Simulation summary

According to r²SCAN, an H atom (neighbours Zn at 1.65 Å (which has 3 O), Ga at 1.76 Å (3 O); nearest O at 2.73 and 2.75 Å; H at 2.27 Å) at an O vacancy holding two H (charge 0; as two H on metals; the missing O was bonded to 2 In, 1 Ga and 1 Zn; nearest metals Ga at 1.7 Å, Zn at 2.0 Å, In at 2.2 Å, In at 2.6 Å and Zn at 3.3 Å) in amorphous InGaZnO4 generated with a cooling rate of 3 K/ps (remark: such values missed their lab check, which had only other elements; a learned potential made the glass) has a ²H quadrupolar coupling constant (C_Q) of 0.056 MHz and a quadrupolar asymmetry parameter ηQ of 0.42.
At the r²SCAN level, zinc- and germanium-codoped wurtzite GaN, with 8.33% and 8.33% of cation sites occupied, respectively (stress-free, one quasi-random Ga40Zn4Ge4N48 cell, single domain) (remark: not checked against measurements) shows a C11 of 351 GPa, a C12 of 130 GPa, a C13 of 94 GPa, a C33 of 383 GPa and a C44 of 94 GPa.
At the ωB97X-D3(BJ) level, gaseous GaMe2(NEtMe)⁺ (doublet, cation of: (ethylmethylamido)dimethylgallium) shows a Ga–C distance (center to ligand) of 1.933 Å, a r(Ga-N) of 2.026 Å, a C–Ga–C interatomic angle of 144 deg and a ∠C–Ga–N of 108 deg.
According to r2SCAN + T-matrix and Boltzmann transport, Mg on C's site in C (Fd-3m) (charge -2, no free-carrier scattering) (remark: this method missed its lab check on dopants that give free carriers) has a defect concentration at which κ_latt(300 K) is 10% below its defect-free value of 1.5e+18 cm⁻³ and a defect concentration at which κ_latt(300 K) is 50% below its defect-free value of 2.3e+19 cm⁻³.
According to TASK on r2SCAN geometries, 1.0×10²¹ cm⁻³ Ga-doped SiC (polytype 4H, P63mc, Si-site dopant fraction 2.08%) (periodic array of neutral dopants, site beside 4 C (hexagonal), at the undoped r2SCAN lattice, site symmetry 3m, no spin-orbit coupling) (remark: the same calculation in HSE06 missed its lab check; another form is close in energy, and other methods may prefer it) has a calculated band gap change of the undoped host at the same hole concentration in a jellium background of 0.027 eV, an optical mass of the pristine host at the same hole density with compensating jellium of 1.02 m_0 and a ħω_p (unscreened, undoped host with jellium background, equal hole density) of 1.16 eV.
At the r²SCAN level, an In atom (neighbours O at 2.08, 2.08, 2.09, 2.10 and 2.26 Å; nearest metal Ga at 3.29 Å; 6.06 Å from the defect) at an O vacancy holding one H (charge 0; as H on metal; the missing O was bonded to 2 In and 1 Ga; nearest metals Ga at 1.8 Å, In at 2.3 Å, In at 2.6 Å, In at 3.7 Å and In at 3.7 Å) in amorphous In-Ga-O with In:Ga = 1:1 (remark: a learned potential made the glass; it may ionize in a larger cell; this form is never the stable one in HSE06) shows an atomic s spin population ρs in the PAW sphere of 0.004 electrons, a l = 1 projected spin population in the atom's PAW augmentation sphere of 0.001 electrons and an atomic d spin population ρd within the PAW radius of 0.000 electrons.
At the r2SCAN + T-matrix and Boltzmann transport level, the Zn vacancy in wurtzite zinc oxide (P6_3mc, #186) (charge -2, no free-carrier scattering, averaged over directions) (remark: this method missed its lab check on dopants that give free carriers; the defect's scattering is probably a little low; a lower structure may have been missed; this charge state may not be the stable one; rough, as an atom is too loosely held to be harmonic) shows a lattice thermal conductivity at 300 K for a defect concentration of 1 × 10¹⁷ cm⁻³ of 48.0 W/m-K, a kL (300 K, defect conc. 1e18 cm⁻³) of 47.1 W/m-K, a κph (T = 300 K, n_def = 1 × 10¹⁹ cm⁻³) of 41.0 W/m-K, a lattice contribution to the thermal conductivity at 300 K with 1 × 10²⁰ defects per cm³ of 22.6 W/m-K and a lattice part of the thermal conductivity at 300 K with 1 × 10²¹ defects per cm³ of 7.14 W/m-K.
At the GGA-PBEsol level, a Bi atom occupying an As lattice site in cubic gallium arsenide (neutral) shows a d(Bi–Ga) for the 4 closest Ga atoms of 2.64 Å and a Bi–Ga bond-stretching force constant (4 nearest Ga neighbours) of 6.5 eV/Å².